First-principles data

DFT (r2SCAN) gives ordered Cs2Sr0.5Ca0.5MgBi2 (P1) an energy relative to the I-42m order of 2.514 meV/atom.
AM05 gives MgIn2SnAs4 (Aem2) (remark: doubtful: it includes the strain energy of another functional's geometry) an energy relative to the I-42m order of 10.28 meV/atom.
DFT-PBEsol predicts that ordered HgS0.25Se0.25Te0.5 (P1) has an energy relative to the I-42m order of -3.936 meV/atom.
hybrid DFT (HSE06) predicts that AgZn2GaS4 (Aem2) has an energy relative to the I-42m order of 23.08 meV/atom.
DFT-PBEsol gives Zn2CuGaSe4 (Amm2) an energy relative to the I-42m order of 39.52 meV/atom.
DFT (LDA) gives ordered Mg0.25Hg0.75Se (Pmm2) (remark: doubtful: it includes the strain energy of another functional's geometry) an energy relative to the I-42m order of -2.672 meV/atom.
SG4 gives Cu2CdHfSe4 (P1) (remark: doubtful: it includes the strain energy of another functional's geometry) an energy relative to the I-42m order of 59.24 meV/atom.
r2SCAN+rVV10 predicts that Zn2CrS4 (Ama2) (remark: doubtful: it includes the strain energy of another functional's geometry) has an energy relative to the I-42m order of 132.4 meV/atom.
DFT-PBEsol predicts that ordered ZnS0.5Se0.25Te0.25 (Aem2) (remark: doubtful: it relaxed to a cell whose proportions differ from the given one's by over 8%) has an energy relative to the I-42m order of -8.145 meV/atom.
B3PW91 gives AgNaIn2Te4 (Amm2) (remark: doubtful: it includes the strain energy of another functional's geometry) an energy relative to the I-42m order of 7.815 meV/atom.
MACE-MPA-0 (machine-learned potential) predicts that In2CuMnS4 (Amm2) has an energy relative to the I-42m order of -0.578 meV/atom.
hybrid DFT (HSE06) gives In4PAsSb2 (Aem2) (remark: doubtful: it includes the strain energy of another functional's geometry) an energy relative to the I-42m order of -14.90 meV/atom.